DFT results

At the OFR2 level, Sn at the Pd position (Sn_Pd) (site 2 of 2) in D022 VPd3 (1 in 24) shows a mean density of states in a window of roughly ±0.4 eV centred on EF of 0.816 states/eV per atom, a spin polarization near EF of 47.56 %, a total spin magnetic moment of the cell of 9.897 Bohr magnetons and a maximum local spin moment of 1.265 Bohr magnetons.
At the DFT-r2SCAN level, Y2Au2Pb (P42/mnm) (remark: doubtful) shows a mean density of states in a window of roughly ±0.4 eV centred on EF of 0.411 states/eV per atom.